Computed values

At the DFT (PBE) level, LaUO₄ (C2/c, No. 15) shows a total magnetic moment per atom of 0.2 μB/atom.

According to DFT (r2SCAN), K₃CuO₄ (Immm, No. 71) (remark: the magnetic order is undecided) has a total magnetic moment per atom of 0.2 μB/atom.

At the DFT (r2SCAN) level, ThSnF₆ (P3, No. 143) shows a total magnetic moment per atom of 0.0 μB/atom.

According to DFT (r2SCAN), Li₄Sn (Imma, No. 74) has a total magnetic moment per atom of 0.1 μB/atom.

At the r²SCAN+U level, CrCl₂ (chromium(II) chloride) (P2₁/c, No. 14) shows a total magnetic moment per atom of 1.3 μB/atom.

According to DFT (PBE), Rh₂Bi₃Sb₃ (R-3, No. 148) has a total magnetic moment per atom of 0.0 μB/atom.

According to DFT (r2SCAN), AgCuSe (Cmcm) has a total magnetic moment per atom of 0.0 μB/atom.

At the DFT (r2SCAN) level, LaMg2Zn4 (P4/nmm) shows a total magnetic moment per atom of 0.0 μB/atom.

According to hybrid DFT (HSE06), Ba₃Ga₂N₄ (Pnna, No. 52) has a total magnetic moment per atom of 0.0 μB/atom.

At the DFT (PBE) level, LaSeCl (Pnma, No. 62) shows a total magnetic moment per atom of 0.0 μB/atom.

At the DFT (r2SCAN) level, MnF₂ (manganese(II) fluoride) (Fd-3m, No. 227) shows a total magnetic moment per atom of 0.0 μB/atom.

At the DFT (r2SCAN) level, LaRuRhGa3 (P-6m2) shows a total magnetic moment per atom of 0.0 μB/atom.

According to DFT (r2SCAN), AlP (aluminum phosphide) (Cmc2₁, No. 36) has a total magnetic moment per atom of 0.0 μB/atom.

At the DFT (r2SCAN) level, In2Pa(PF6)F6 (R-3) shows a total magnetic moment per atom of 0.0 μB/atom.

According to DFT (r2SCAN), Pd₂Sn₃Sb (R3m, No. 160) has a total magnetic moment per atom of 0.0 μB/atom.

According to r²SCAN+rVV10, InBr₃ (indium(III) bromide) (C2/m, No. 12) has a total magnetic moment per atom of 0.0 μB/atom.

According to DFT (r2SCAN), YHf₂NbO₈ (Cm, No. 8) has a total magnetic moment per atom of 0.0 μB/atom.

According to DFT (r2SCAN), CaCu₂Sn (R-3m, No. 166) has a total magnetic moment per atom of 0.0 μB/atom.

At the DFT (r2SCAN) level, TlScF₆ (R-3, No. 148) shows a total magnetic moment per atom of 0.0 μB/atom.

At the r²SCAN+rVV10 level, RbAlSn₂Te₆ (P1, No. 1) shows a total magnetic moment per atom of 0.0 μB/atom.

According to r²SCAN+rVV10, CrThF₆ (P2/c, No. 13) (remark: the magnetic order is undecided) has a total magnetic moment per atom of 0.0 μB/atom.

According to r²SCAN+U, CrO(SO₄) (C2/c, No. 15) (remark: the magnetic order is undecided) has a total magnetic moment per atom of 0.0 μB/atom.

At the DFT (PBE) level, LiCa (Pm-3m, No. 221) shows a total magnetic moment per atom of 0.0 μB/atom.

According to HSEsol, TlAgTe (Pnma, No. 62) has a total magnetic moment per atom of 0.0 μB/atom.